| compound | space group | method | remark | E<sub>f</sub> [eV atom⁻¹] |
|---|---|---|---|---|
| Ag<sub>2</sub>Zn<sub>2</sub>In<sub>2</sub>Te<sub>3</sub>Se<sub>3</sub> | P1, no. 1 | DFT-r2SCAN | - | -0.5 |
| Hf2MoAu | P4/mmm | r2SCAN+SOC | - | -0.4 |
| Sc<sub>3</sub>RhAl<sub>3</sub>Sn<sub>2</sub> intermetallic | P-62m, no. 189 | DFT-HSE06 | doubtful: it includes the strain energy of another functional's geometry | -0.8 |
| CaRhO6Br | P312 | SevenNet-0 (machine-learned potential) | - | -0.8 |